Calculated properties

- cubic Cu₃AgCl₄ (P-43m): GGA-PBE compression modulus 43 GPa
- zinc-blende mercury selenide: DFT-LDA compression modulus 58 GPa [observed: bulk modulus = 50 GPa (zincblende)]
- tetragonal ZnInGaTe₄ (I-4): GGA-PBE compression modulus 27 GPa
- cubic Y₄P₃S (Pm-3m): GGA-PBE compression modulus 89 GPa
- orthorhombic ordered Sn₀.₂Si₀.₈C (Imm2): PET-OMAD-S (machine-learned potential) compression modulus 193 GPa
- In3GaAs2Sb2 (Cm): PET-MAD-S 1.6 (machine-learned potential) compression modulus 50 GPa
- Cd3ZnSe4 (Pmm2): GGA-PBE compression modulus 47 GPa
- tetragonal ordered AgIn₀.₅Ga₀.₅Te₂ (I-4): DFT-LDA compression modulus 56 GPa